compound & space group & functional & remark & result \\
\hline
HfVN2 & No. 187 & PBEsol & without LO-TO splitting & highest optical phonon frequency at Γ 674 1/cm \\
Zn3P2 & Pn-3m & LDA & - & N(E) within ~0.2 eV of EF 0.121 states/eV per atom \\